a substrate-free ultrathin film of anatase-type TiO2 (parent space group I41/amd, (101) orientation, 6 cation layers) (2×1, bare, 1 Al for Ti and 1 interstitial H per cell (39 Å²), dopants in the cation layer just beneath the outermost one) was studied in PBEsol on r2SCAN+rVV10 geometries (remark: the same calculation in r2SCAN+rVV10 missed its lab check), where its segregation energy from the film's middle (negative if favorable) equals -0.100 eV per Al. Within RPBE//rev-vdW-DF2, TaI5* + Si* → TaI4* + SiI* on Si-terminated TaSi2(10-12) with a Si precoverage of 11.8 per nm² (simulation cell of 1.53 nm² in the surface plane) (remark: the barrier may be too high, as the path starts above the reactants' lowest state; the surface itself rearranges; the clean surface was searched harder than the layer) is found to have an energy of the transition state less that on the clean surface, both relative to the gas of 0.80 eV. W(CH3)2(CH)* → W(CH3)(CH)* + CH3* on W(110) was studied in r2SCAN+rVV10//rev-vdW-DF2 (remark: the same calculation in rev-vdW-DF2 missed its lab check; an earlier saddle may be higher), where its activation barrier from the adsorbed reactant equals 0.56 eV. Within PBEsol on HSE06 geometries, a defect pair of a vacancy on the O sublattice and a Ti-on-Hf substitution in hafnium(IV) silicate (I41/amd) (charge -1, spin 1/2, about Cs symmetry, nucleus: Ti with 7 O at 2.11 to 2.27 Å, part of the defect and with the most spin) (remark: transition-metal guests' couplings missed their lab check; much of the isotropic part may be the PAW potential's error; the orbital term is left out, and may be large) is found to have an isotropic ⁴⁷Ti hyperfine coupling a of 37.8 MHz. Within optB88-vdW//rev-vdW-DF2, SiCl4* dissociation to SiCl3* + Cl* over Si-precovered, Si-terminated NbSi2(10-12) (13.7 adatoms/nm²) (simulation cell of 1.53 nm² in the surface plane) (remark: the same calculation in rev-vdW-DF2 missed its lab check on clean surfaces' barriers; the layer has a lower arrangement that the search missed; it binds differently on the clean surface) is found to have an energy of the transition state less that on the clean surface, both relative to the gas of -0.22 eV. a cluster of 5 Pd atoms on the bare RuAl(110) surface (unreacted on the surface) was studied in RPBE (remark: the same calculation in r2SCAN+rVV10 missed its lab check), where its energy of the heaped or upright form less the flat-lying form equals 1.46 eV. One impact of a neutral 5 eV H atom on rearranged configuration of F- and NH-bearing amorphous Si3N4 (at normal incidence onto a 0 K slab, aimed 0.1 Å from the highest Si, flight line 0.69 Å from F (height 0.6 Å above the top) and 0.10 Å from Si (depth 0.8 Å below the top)) was studied in r2SCAN molecular dynamics (remark: not checked against measurements; one trajectory, not a mean; a learned potential made the glass), where its number of the slab's bonds left broken equals 0.00. Within HSE06 on r2SCAN geometries, interstitial W in amorphous Si4O5N2 (in charge state +1, EF = (E_VBM + E_CBM)/2, averaged over the most favourable site per cell) (remark: not checked against measurements; a learned potential made the glass) is found to have a solution energy (against a free W atom) of -3.14 eV. the reaction Rh(CH2CHCHCH2)(Cp)* → Rh(CH2CHCHCH)(Cp)* + H* on Rh(100) was studied in harmonic transition-state theory on rev-vdW-DF2 (remark: this method missed its lab check on barriers; it probably has a faster way to split), where its log10 of the reaction probability per collision from the gas (300 °C) equals 0.0. Within r2SCAN+rVV10, the etch step (*O)2Si(OH)2 + H2O(g) → (*O)Si(OH)3 + *OH (H2O breaking the Si-O back bond; once the site has reacted with 1 H2O) on amorphous SiO2 with a free OH density of 1.4 nm⁻² (at the Si atom initially coordinated to four O atoms at 1.61, 1.63, 1.63 and 1.64 Å, breaking the 1.61 Å bond, 1.45 nm² supercell) (remark: not checked against measurements; one patch of a glass that a learned potential made; one site of one small amorphous model; the surface is metastable, as it has a lower form) is found to have an adsorption energy before reaction (negative if bound) of -0.73 eV, a reaction energy (from the separated reactants to the product) of -0.44 eV and a reaction energy (from the separated reactants to the product, at the best site found) of -0.72 eV. Within PBEsol on r2SCAN geometries, an Ni atom added to borophosphosilicate glass (3 B : 2 P : 14 Si) (mean over the most stable site of each cell) (remark: not checked against measurements; the glass is a bond-switching model; this method may prefer other sites) is found to have a transition level above valence band (+1/0) of 3.33 eV and a transition level above valence band (0/-1) of 3.64 eV. The reaction GeH3SiH3(g) → GeH3* + SiH3* (dissociative adsorption) at the two atoms of one dimer (bare Ge and bare Ge) on otherwise H-passivated Ge(001)-2×1 surface (2.56 nm² slab cell) was studied in r2SCAN+rVV10, where its zero-point correction to the activation barrier (from the adsorbed state) equals 0.01 eV, its zero-point correction to the transition-state energy (relative to the separated reactants) equals 0.03 eV, its zero-point correction to the adsorption energy before reaction equals 0.02 eV and its zero-point correction to the reaction energy (from the separated reactants to the product) equals 0.03 eV. An O atom (bonded to 1 In, 1 Ga and 1 Zn; 2.87 Å from the defect) at an O vacancy holding one H (charge +1; as H on metal; the missing O was bonded to 3 In; nearest metals In at 2.0 Å, In at 2.1 Å, In at 2.3 Å, Zn at 2.8 Å and Ga at 3.3 Å) in amorphous multicomponent oxide with In, Ga and Zn cations in a mole ratio of 3:1:1 was studied in LAK on r2SCAN geometries (remark: such values missed their lab check; a learned potential made the glass; includes a lasting rearrangement of the glass; the sign means little, as η is near 1), where its quadrupole coupling C_Q of ¹⁷O equals -4.59 MHz. Within DD-PBE0 on HSE06 geometries, Y on La's site next to Y on La's site in hexagonal La2O3 (P-3m1) (charge -1, spin 1/2, about C1 symmetry, nucleus: La with 7 O at 2.31 to 2.77 Å, 6.65 Å from the atom with the most spin) (remark: the defect's images may have set the spin's place; the isotropic part lacks core polarization) is found to have an isotropic ¹³⁹La hyperfine coupling a of 15.2 MHz and an axial ¹³⁹La hyperfine coupling b (A∥ = a + 2b) of -0.28 MHz. Within optB88-vdW//rev-vdW-DF2, CCHCHCHCO* → CHCHCHC* + CO* on Pt(111) (remark: the same calculation in rev-vdW-DF2 missed its lab check) is found to have an activation barrier from the adsorbed reactant of 0.42 eV. A defect pair of H in an interstitial position and a vacancy on the Sb sublattice in zincblende gallium(III) antimonide (charge 0, Cs symmetry, local vibrational mode: the highest of 3, mainly a stretch of Ga-H) was studied in r2SCAN, where its anharmonic fundamental wavenumber (along this mode alone) equals 1733 cm-1, its anharmonic first-overtone wavenumber equals 3374 cm-1, its anharmonic fundamental wavenumber (with D in place of H) equals 1253 cm-1, its anharmonic H/D wavenumber ratio equals 1.384 and its anharmonic change of the wavenumber (from the harmonic one) equals -4.9 %. Within LAK ΔSCF on r2SCAN geometries, an In atom (with a share of the trapped electrons; neighbours O at 2.08, 2.11, 2.45 and 2.55 Å; nearest metal Zn at 2.55 Å; 1.84 Å from the defect) at an O vacancy (charge 0; the missing O was bonded to 1 In and 2 Zn; nearest metals Zn at 1.7 Å, In at 1.8 Å, Zn at 2.3 Å, Zn at 3.4 Å and Zn at 3.5 Å) in amorphous ternary oxide containing indium and zinc in a mole ratio of 1 to 1 (remark: not checked against measurements; a learned potential made the glass; the structure isn't a minimum in HSE06) is found to have a core-level In 3d binding-energy shift (relative to its element's mean in the defect-free film) of -0.63 eV. Within HSE06 on r2SCAN geometries, an O atom (bonded to 3 In and 1 Ga; 3.24 Å from the defect) at an O vacancy (charge +2; the missing O was bonded to 3 In; nearest metals In at 2.0 Å, In at 2.3 Å, In at 2.4 Å, Ga at 3.1 Å and Ga at 3.4 Å) in amorphous In-Ga-Zn oxide (In:Ga:Zn = 3:2:1) (remark: such values missed their lab check; a learned potential made the glass) is found to have a quadrupole coupling C_Q of ¹⁷O of 5.33 MHz. AlN with dual cation substitution by Zn (4.17%) and Sn (4.17%) in the layered-hexagonal (h-BN-type) phase, layers held planar (σ = 0, single SQS configuration, Al44Zn2Sn2N48) was studied in PBEsol (remark: not checked against measurements), where its lattice constant a equals 3.319 Å and its lattice constant c equals 4.214 Å. the pre-reaction complex of the gas-phase protolysis Ta(CH3O)Br4 + CH3OH → Ta(CH3O)2Br3 + HBr (spin multiplicity 1) was studied in ωB97X-D3(BJ), where its Ta-Br distance (bond that the reaction breaks) equals 2.53 Å, its Ta-Br Mayer bond order (bond that the reaction breaks) equals 0.96, its H-O distance (bond that the reaction breaks) equals 0.97 Å, its H-O Mayer bond order (bond that the reaction breaks) equals 0.91, its Ta-O distance (bond that the reaction forms) equals 2.25 Å and its Ta-O Mayer bond order (bond that the reaction forms) equals 0.41. the elementary step CH3CH2I* ⟶ C2H5* + I* on a Ru(0001) surface precovered with 1,5-cyclooctadiene at 1.3 nm⁻² (1.59 nm² cell, cod: 1,5-cyclooctadiene) was studied in harmonic transition-state theory on optB88-vdW//rev-vdW-DF2 (remark: the same calculation in rev-vdW-DF2 missed its lab check on clean surfaces' barriers; further bonds break past the saddle), where its log10 of the forward rate constant in s⁻¹ (200 °C) equals 11.9, its log10 of the forward rate constant in s⁻¹ (300 °C) equals 12.0, its log10 of the forward rate constant in s⁻¹ (400 °C) equals 12.1 and its log10 of the backward rate constant in s⁻¹ (300 °C, per site at unit coverages) equals -1.0. Within r2SCAN, a defect pair of C in an interstitial position and a substitutional S dopant in diamond cubic elemental silicon (Fd-3m) (charge +1, Cs symmetry, local vibrational mode: the 2nd highest of 2) is found to have an isotope shift of the harmonic wavenumber (³⁴S in place of ³²S at the defect's S) of -2.2 cm-1, an isotope shift of the harmonic wavenumber (¹³C in place of ¹²C at the defect's C) of -24.5 cm-1 and an isotope shift of the harmonic wavenumber (³⁰Si in place of ²⁸Si at a Si 1.89 Å from the defect's C) of -2.3 cm-1. the product complex for the gas-phase silylation reaction ReCl5 + Si2H6 → Re(SiH3)Cl4 + SiH3Cl (triplet multiplicity) was studied in ωB97M-V//ωB97X-D3(BJ) (ωB97X-V for some structures) (remark: not checked against measurements; strong spin-orbit coupling is left out), where its enthalpy at 298 K relative to the separated reactants equals -104.3 kJ/mol. Within harmonic transition-state theory on optB88-vdW//rev-vdW-DF2, the reaction Co(tmeda)(C2H5)Cl* → Co(tmeda)Cl* + C2H5* on Co(0001) (tmeda: tetramethylethylenediamine) (remark: the same calculation in rev-vdW-DF2 missed its lab check on barriers; the path may rise further; the barrier may be far too high, as the path may not begin at the reactant's lowest pose; only an estimate, as no saddle converged) is found to have a log10 of the forward rate constant in s⁻¹ (200 °C) of 1.3, a log10 of the forward rate constant in s⁻¹ (300 °C) of 3.0 and a log10 of the forward rate constant in s⁻¹ (400 °C) of 4.2. An N atom (bonded to 2 C and Al; one of 3 alike) of intact adsorbed Al(NMe2)3 on Ir(111) with a quarter monolayer of O adsorbed at fcc hollows in a (2×2) pattern (adsorbed at an areal density of 0.98/nm²) was studied in RPBE ΔSCF on r2SCAN+rVV10 geometries (remark: not checked against measurements), where its core-level N 1s binding-energy shift (relative to N bonded to 2 C and Al in gaseous Al(NMe2)3, after adding the adsorbate-free surface's work function) equals -0.16 eV. Within r2SCAN+rVV10, the reaction O-SiMe3* + [AlMe2(OiPr)]2 → O-Al2Me3(OiPr)2* + SiMe4 (inhibitor's displacement; following O-H* + SiMe3(NMe2) → O-SiMe3* + HNMe2; the grafted Si is bonded to one O of the surface) on hydroxylated α-Al2O3 substrate, (0001) face, bridging OH site density 15.3 nm⁻² (1.37 nm² slab cell) (remark: not checked against measurements) is found to have an adsorption energy before reaction (negative if bound) of -1.01 eV, a reaction energy (from the separated reactants to the separated products) of -0.91 eV, a reaction energy (from the separated reactants to the separated products, at the best site found) of -1.40 eV, a reaction energy (from the separated reactants to the adsorbed products, before desorption) of -1.41 eV and a desorption energy of the gaseous product of 0.50 eV. Si on C's site near the interface of SiO2 on 4H-SiC(11-20) (0.5 Å into the 4H-SiC from interface 1, at a site bonded to 4 Si) was studied in HISS (remark: one site in one model; shallow levels aren't counted; includes a wider rearrangement of the stack; involves a charge that breaks a bond of the interface's own), where its stable charge with the Fermi level at the VBM of 4H-SiC equals 2 e and its stable charge with the Fermi level at the CBM of 4H-SiC equals -2 e. An O atom (bonded to 1 In and 3 Zn; 3.03 Å from the defect) at an O vacancy holding one H (charge -1; as H on metal; the missing O was bonded to 1 In and 3 Zn; nearest metals Zn at 1.5 Å, Zn at 1.9 Å, In at 2.2 Å, Zn at 2.7 Å and Zn at 2.9 Å) in amorphous ternary oxide containing indium and zinc in a mole ratio of 1 to 3 was studied in r2SCAN (remark: not checked against measurements; a learned potential made the glass; it may ionize in a larger cell; metals trap two of the electrons, and in HSE06 such forms are almost never as stable as charge +1; without the cell's charged background, about 0.2 eV higher per unit of positive charge; with the core hole its sign may differ), where its initial-state O 1s binding-energy shift (relative to its element's mean in the defect-free film) equals -0.05 eV and its initial-state O 1s binding-energy shift (relative to the same atom without the defect) equals -0.30 eV. Within ωB97M-V/SMD//B3LYP-D4, the aqueous Si(OH)3-Ge(SiH3)3 + HF reaction (Si–Ge cleavage, SiGe cluster model) (associative attack at 1 molar etchant, with 3 more water molecules included explicitly) (remark: this method missed its lab check; the change with temperature is unreliable; ωB97M-V's barriers for Ge and SiGe are far above those from measured etch rates) is found to have a Gibbs energy barrier at 80 °C (largest rise from the reactants or any minimum reached first) of 65.0 kJ/mol and a log10 of the Eyring rate per bond in s⁻¹ (80 °C, 1 mol/L of etchant) of 3.3. Within LC-ωPBE-D3(BJ)/SMD//B3LYP-D4, Si–Sb bond breaking in the Sb-doped Si model cluster Si(OH)3–SbH2 by HF2⁻ in water (associative attack at 1 molar etchant, with 3 more water molecules included explicitly) (remark: this method missed its lab check; in ωB97M-V/SMD it lies below a neighboring minimum, so is no barrier from that side) is found to have a Gibbs energy of the second transition state relative to the separated reactants (Si-Sb breaks, 25 °C) of 39.5 kJ/mol. Within TASK, S at the O site near the interface of a-HfO2 on ML MoS2 (layer: amorphous HfO2, distance from interface 1: 1.2 Å, bonded atoms: 3 Hf) (remark: one site in one model; includes a wider rearrangement of the stack; the same calculation in HSE06 missed its lab check) is found to have an effective correlation energy U (charge +1) of -0.31 eV. initially bare 4H-SiC(11-20), after adsorbing 7.5 S per nm² (1.07 nm² cell) was studied in r2SCAN+rVV10 (remark: this method missed its lab check on level shifts), where its highest occupied level of the slab's upper half (relative to vacuum) equals -5.77 eV and its lowest unoccupied level of the slab's upper half (relative to vacuum) equals -3.83 eV.